DFT results

(101) surface of α-cristobalite SiO₂ with 4.9 chlorine atoms per square nanometer, etch step (*O)3SiCl + HF(g) + HF(g) → (*O)3SiF + HCl(g) + HF(g) (HF replacing Cl, with a second HF as the proton's relay), simulation box with 1.63 nm² in-plane area | HSE06-D3(BJ)//r2SCAN+rVV10 with a CCSD(T) cluster correction (remark: r2SCAN+rVV10 missed its lab check on barriers) | Ea (from the adsorbed state) 1.38 eV | barrier height relative to the separated reactants 0.95 eV | reverse activation energy relative to the adsorbed products 1.91 eV
polar orthorhombic Hf₀.₅Zr₀.₅O₂ (space group 29) with a cation-site Ce fraction of 6.25%, (001) film, εxx = εyy = -3%, single SQS cell (Hf₁₅Zr₁₅Ce₂O₆₄), lowest unconstrained switching pathway found, 32 f.u. switched | r2SCAN+rVV10 (remark: not checked against measurements; the path passes a structure below both polar states) | polarization reversal barrier 29.7 meV per formula unit
non-crystalline In–Ga–Zn oxide with [In]:[Ga]:[Zn] = 5:1:3, O atom (bonded to 2 In and 1 Zn; 3.91 Å from the defect) at interstitial H (charge -1; as H on metal; nearest metals In at 1.8 Å, Ga at 2.0 Å, Ga at 2.6 Å, Zn at 2.8 Å and In at 3.4 Å) | r2SCAN meta-GGA (remark: not checked against measurements; a learned potential made the glass; usually not the lowest form at this charge; without the cell's charged background, about 0.2 eV higher per unit of positive charge; with the core hole its sign may differ) | initial-state chemical shift of the O 1s binding energy from its mean in the defect-free film -0.13 eV | initial-state O 1s core-level shift (CLS) from the same atom's binding energy in the pristine structure -0.07 eV
gas-phase reaction SbMe2 → SbMe + Me | a collision-limit estimate on PBE0-D3(BJ) (remark: not checked against measurements) | log10 of the upper-bound first-order rate constant (s⁻¹) in the high-pressure limit at 200 °C -7.3 | log10 of the upper-bound first-order rate constant (s⁻¹) in the high-pressure limit at 300 °C -3.0 | log10 of the upper-bound first-order rate constant (s⁻¹) in the high-pressure limit at 400 °C 0.0
fluorinated anatase TiO₂(101) (10.3 F nm⁻²), ligand transfer F* + SiCl2(CH3)2 → Cl* + SiFCl(CH3)2, which hands Cl to a top Ti atom (originally bonded to 4 O and 2 F), periodic surface cell, 1.16 nm² in area | transition-state theory on HSE06-D3(BJ)//r2SCAN+rVV10 (remark: r2SCAN+rVV10 missed its lab check on barriers) | log10 of the reaction rate per free site (s⁻¹) from the gas at 1 Torr and 150 °C -11.5 | log10 of the reaction rate per free site (s⁻¹) from the gas at 1 Torr and 250 °C -9.2 | log10 of the reaction rate per free site (s⁻¹) from the gas at 1 Torr and 350 °C -7.7 | log10(k/s⁻¹) from the adsorbed state at 150 °C -4.8 | log10(k/s⁻¹) from the adsorbed state at 250 °C -1.7 | log10(k/s⁻¹) from the adsorbed state at 350 °C 0.5
the reaction ScCp2* + H* → Sc(Cp)* + CpH* on Al/Sc-terminated Al3Sc(111) | harmonic transition-state theory on rev-vdW-DF2 (remark: this method missed its lab check on barriers; only an estimate, as no saddle converged) | log10 of the forward rate constant in site⁻¹ s⁻¹ at 200 °C and unit coverages -2.0 | log10 of the forward rate constant in site⁻¹ s⁻¹ at 300 °C and unit coverages 0.6 | log10 of the forward rate constant in site⁻¹ s⁻¹ at 400 °C and unit coverages 2.4 | log10(k_rev/s⁻¹) at 300 °C, per site at unit coverages 8.5
bare W(110), reaction HfCp(NMe2)3 → C11H22HfN3* + H* (by C-H scission; HfCp(NMe2)3 = (cyclopentadienyl)tris(dimethylamido)hafnium) at a full inhibitor layer of N,N-dimethylaniline (bound by PhNMe2 → C8H10N* + ½ H2; 2.0 per nm²), less one molecule per cell,, 1.48 nm² cell | r2SCAN+rVV10 | partial charge of the reacting W atom at the transition state from Bader analysis 0.26 e | partial charge of the reacting C atom at the transition state from Bader analysis -0.49 e | partial charge of the reacting H atom at the transition state from Bader analysis -0.15 e
amorphous TiSi2O6, reaction Ti-O + H2O → Ti-OH + H-O of one molecule with one Ti-O bond, at one 1.8 Å bond picked as typical, with the attacked Ti bonded to 5 O, and the leaving O to 1 Si and 1 Ti at an angle of 123° to the bond | rev-vdW-DF2 on r2SCAN+rVV10 geometries (remark: the same calculation in r2SCAN+rVV10 missed its lab check on reaction energies; a learned potential made the glass; other bonds change too; the search is unsure in glasses with a metal; the attacked bond doesn't fully break) | product-state energy with the free molecule plus empty glass as the zero of energy (negative = more stable) 0.02 eV
amorphous HfO2 with 6.7 OH per nm², reaction OH* + BuCCH → C6H9* + H2O (BuCCH = 1-hexyne), 1.19 nm² cell, gas at 10 Pa | transition-state theory on r2SCAN+rVV10 (remark: this method missed its lab check on sticking probabilities; one patch of a glass that a learned potential made) | Arrhenius activation energy of the reaction from the adsorbed state at 250 °C 0.92 eV | log10(ν / s⁻¹) of the reaction out of the adsorbed state at 250 °C 12.3 | lg(k/s⁻¹) for the reaction starting from the adsorbed state, 250 °C 3.4 | common logarithm of the rate coefficient for the reverse process (per second) at 250 °C 10.7 | log10 of the reactive uptake coefficient at 250 °C -7.3
reaction Ti(N(CH3)2)Cl2* → Ti(N(CH3)2)Cl* + Cl* on Si-terminated C54-TiSi2(111) | rev-vdW-DF2 | d(Ti–Cl) at the transition state for the bond being cleaved 3.05 Å | transition-state imaginary-mode wavenumber with immobile slab atoms, sign dropped 55 cm-1 | net Bader charge of the adsorbate at the transition state -0.58 e | E_ZPE(TS) − E_ZPE(IS) -0.01 eV
F atom elimination from SiF₂(SH) upon gas-phase electron capture to leave the SiF(SH)⁻ anion | PBE0-D3(BJ)//ωB97X-D3(BJ) (remark: not checked against measurements) | thermochemical threshold at 0 K 3.90 eV
reaction Ru(C2H5)Cp(CO)2* → Ru(C2H4)Cp(CO)2* + H* on Ru(0001) precovered with 5.0 O per nm², slab area 1.59 × 10⁻¹⁴ cm² per cell | rev-vdW-DF2 (remark: this method missed its lab check on clean surfaces' barriers) | Ea from the adsorbed reactant 0.80 eV | transition-state level on the energy profile, with the gas-phase reactant as zero -1.39 eV | transition-state energy relative to that on the clean surface, both referenced to the gas phase 0.72 eV
non-crystalline In–Ga–Zn oxide with [In]:[Ga]:[Zn] = 2:3:1, O atom (neighbours Ga at 1.82 Å (which has 3 O), Ga at 2.10 Å (5 O), In at 2.30 Å (5 O), In at 2.35 Å (6 O); 3.01 Å from the defect) at an O vacancy (charge +1; the missing O was bonded to 1 In and 2 Ga; nearest metals Ga at 1.8 Å, In at 2.1 Å, Ga at 2.6 Å, Ga at 3.4 Å and Ga at 3.7 Å) | LAK on r2SCAN geometries (remark: not checked against measurements; a learned potential made the glass; this form is never the stable one in HSE06) | Fermi contact coupling A_iso of ¹⁷O -41.6 MHz | smallest-magnitude principal value of the ¹⁷O hyperfine tensor -30.9 MHz | ¹⁷O HFC tensor principal value of intermediate magnitude -31.7 MHz | ¹⁷O hyperfine principal value (largest in magnitude) -62.3 MHz
ligand-exchange pathway from NbCl₅ + Al(CH₃)₃ to Nb(CH₃)Cl₄ + Al(CH₃)₂Cl in the gas phase | transition-state theory with Eckart tunneling on PBE0-D3(BJ)//ωB97X-D3(BJ) (remark: not checked against measurements; in ωB97M-V at 300 °C it's limited by collisions, so only an upper bound; overstated, as the saddle lies below the reactants) | log10 k_HPL at 100 °C (k in cm³/molecule/s) -9.5 | log10 k_HPL at 200 °C (k in cm³/molecule/s) -9.6 | log10 k_HPL at 300 °C (k in cm³/molecule/s) -10.1 | log10 k_HPL at 400 °C (k in cm³/molecule/s) -10.7
gas-phase ion-pair formation e⁻ + CuCp(CO) → CuCp⁻ + CO⁺ + e⁻ | PBE0-D3(BJ)//ωB97X-D3(BJ) (remark: not checked against measurements; a structure keeps a stray imaginary mode) | thermochemical threshold at 0 K 15.19 eV
4H-SiC in P63mc, Mg on Si's site, 4H polytype, charge 0, spin 1, on the quasi-cubic site of Si, about Cs symmetry, nucleus: Si with 4 C at 1.85 to 1.90 Å, 3.76 Å from the atom with the most spin, mean of 2 alike | HSE06 hybrid DFT (remark: the isotropic part lacks core polarization) | ²⁹Si principal hyperfine coupling constant (smallest in magnitude) 11.8 MHz | median-magnitude eigenvalue of A(²⁹Si) 14.4 MHz | ²⁹Si A-tensor eigenvalue of greatest magnitude 15.0 MHz
scission of surface-bound Co(CH₂CHCH₂)(CO) into surface-bound Co(CO) and CH₂CHCH₂ on the Co/Si termination of CoSi(100) | rev-vdW-DF2 (remark: this method puts whole depositions too far uphill) | reaction energy E_rxn, non-interacting separate adsorbates 0.38 eV
regular aluminum-oxygen bond near the interface of amorphous HfO₂ on amorphous Al₂O₃, 0.3 Å into the amorphous Al2O3 from interface 2, total charge 0, reaction: among the atoms of Al-O + H2, a step that breaks H-H and forms Hf-H, Hf-H and O-H | HISS (remark: one path at one site in one model; not checked against measurements) | formation energy of the initial state from the neutral site and gas-phase H₂ 0.58 eV | energy of the final state with respect to the neutral site plus free H₂ 1.40 eV
Sb6/Mo(110), adsorption only, no surface reaction | r2SCAN+rVV10 (remark: this method missed its lab check) | energy of the heaped or upright form less the flat-lying form 4.39 eV
Rh in Fm-3m, adsorbed atomic O on the (111) surface, unreconstructed, with the A step (close-packed, with a square microfacet), on the vicinal (557) surface with terraces 13.1 Å wide, one O per 8.0 Å of step, with O in the terrace's middle, in an hcp hollow, bonded to 3 Rh of the terrace | DFT (PBEsol) (remark: not checked against measurements) | ΔE vs. lowest-energy terrace site 0.08 eV
t-Hf₀.₅Zr₀.₅O₂:Sc (P42/nmc) with 6.25% Sc on the cation sublattice and 1.56% charge-compensating V_O on the O sublattice, epitaxially strained to the (111) plane of the polar phase at +1% biaxial strain, in its own lowest-energy orientation, single Hf₁₅Zr₁₅Sc₂O₆₃ SQS | DFT (PBEsol) (remark: the same calculation in r2SCAN+rVV10 missed its lab check; the tetragonal cell is distorted, and is tetragonal only on average; functionals disagree widely) | εr^S (static, mean) 41.7 | out-of-plane static dielectric constant (constant strain, fourfold axis ~55° from the surface normal) 32.8 | lowest principal static dielectric constant at constant strain 20.3 | intermediate principal static dielectric constant (strain-clamped) 40.6 | highest principal component of the static clamped-strain permittivity 64.3
amorphous In-Ga-O with In:Ga = 2:1, O atom (neighbours Ga at 1.92 Å (which has 4 O), Ga at 2.02 Å (4 O), In at 2.32 Å (6 O), In at 2.41 Å (7 O); 2.63 Å from the defect) at an O vacancy holding one H (charge +1; as H on metal; the missing O was bonded to 1 In and 2 Ga; nearest metals Ga at 2.1 Å, Ga at 2.5 Å, In at 3.1 Å, Ga at 3.2 Å and Ga at 3.6 Å) | HSE06 on r2SCAN geometries (remark: such values missed their lab check; a learned potential made the glass; the sign means little, as η is near 1) | ¹⁷O QCC (C_Q) 2.73 MHz | EFG tensor asymmetry 0.91
NH₂- and NH-containing a-Si₃N₄ in a rearranged atomic configuration, one impact of a neutral 35 eV Ar atom, incident along the normal, aimed at a point 0.1 Å from the middle of the widest gap between the top atoms, on a line that passes 1.87 Å from H 2.1 Å below the top and 0.54 Å from N 3.1 Å below the top, slab at 0 K, depths below the host's highest atom, negative above it | r2SCAN molecular dynamics (remark: one trajectory, not a mean; a learned potential made the glass) | instantaneous separation r between the projectile and its nearest neighbour at 1 fs 3.29 Å | instantaneous separation r between the projectile and its nearest neighbour at 6 fs 2.78 Å | instantaneous separation r between the projectile and its nearest neighbour at 11 fs 2.34 Å | instantaneous separation r between the projectile and its nearest neighbour at 16.1 fs 1.92 Å | instantaneous separation r between the projectile and its nearest neighbour at 22 fs 1.61 Å | instantaneous separation r between the projectile and its nearest neighbour at 31.1 fs 2.01 Å
an extra Be atom in amorphous SiO2, charge 0, mean over cells | r2SCAN meta-GGA (remark: not checked against measurements; a learned potential made the glass; an electronic state is unsure; a lower path may be missing) | diffusion barrier for 10 Å of travel starting at the global-minimum site 3.89 eV
gaseous POBr3⁺, doublet, cation of: tribromooxophosphorus | ωB97X-D3(BJ) | phosphorus–oxygen distance 1.542 Å | shortest distance from the central phosphorus atom to a ligand bromine atom 2.096 Å | maximum P–Br distance (central atom to ligand) 2.129 Å | smallest bromine–phosphorus–bromine angle 110 ° | largest ∠Br–P–Br 113 ° | smallest Br–P–O bond angle 91 °
bare Cu(111) following nitrogen adsorption, 9.1 × 10¹⁴ cm⁻² N added, removal of one surface atom as Cu(g), periodic surface cell, 0.66 nm² in area | rev-vdW-DF2//r2SCAN+rVV10 (remark: not checked against measurements; a rebuilt layer, which a real surface needn't reach; an upper bound; r2SCAN+rVV10's magnetism here may be an artefact) | removal energy at the easiest site found, with any ligands taken from the surface 3.84 eV
Si in Fd3̄m, no. 227, ordered alloy with Be on 1 of 16 Si sites, F4̄3m Si₁₅Be cell, zero net charge, [111] tensile loading, transverse and shear stresses relaxed | r2SCAN meta-GGA | ΔV/V0 at 15% tensile strain 9.0 % | ΔV/V0 at 17.5% tensile strain 11.0 % | ΔV/V0 at 20% tensile strain 13.1 % | ΔV/V0 at 22.5% tensile strain 15.0 % | ΔV/V0 at 25% tensile strain 17.2 %
InF₃ (011̄2) surface, reaction In* + F* + H2(g) → InH* + HF(g) at a top In atom (originally bonded to 6 F), periodic surface cell, 1.17 nm² in area | r2SCAN+rVV10 (remark: not checked against measurements; a state may be metastable) | ligand uptake energy (negative = exothermic) 1.34 eV
gaseous Mo(CO)2(NH3), name: amminedicarbonylmolybdenum | ωB97M-V//ωB97X-D3(BJ) (remark: not checked against measurements) | vertical detachment energy (VDE) of the anion 0.59 eV
reaction P(O)H(g) + e⁻ → PO(g) + H⁻(g) | CCSD(T)//ωB97X-D3(BJ) (remark: not checked against measurements) | thermochemical threshold at 0 K 2.07 eV
amorphous In-Zn-O with In:Zn = 1:5, Zn atom (bonded to 5 O; 2.63 Å from the defect) at interstitial H (charge -1; as a hydroxyl; nearest metals Zn at 2.4 Å, Zn at 2.5 Å, Zn at 2.5 Å, Zn at 2.5 Å and Zn at 2.6 Å) | LAK on r2SCAN geometries (remark: such values missed their lab check; a learned potential made the glass; it may ionize in a larger cell; metals trap two of the electrons, and in HSE06 such forms are almost never as stable as charge +1) | zinc-67 quadrupolar coupling C_Q 14.0 MHz
cubic Y₂O₃ in Ia3̄, no. 206, Zr atom occupying an Y lattice site (ZrY), charge +1, on the Y site with 6 O at 2.25 to 2.33 Å, atom: Y with 6 O at 2.25 to 2.37 Å, 3.5 Å from the defect | HSE06 ΔSCF on r2SCAN geometries (remark: such values missed their lab check, which had only other elements) | Y 3d XPS chemical shift vs. the equivalent site in the defect-free crystal 0.37 eV | Y 3d binding energy minus its site-averaged value in the defect-free lattice 0.45 eV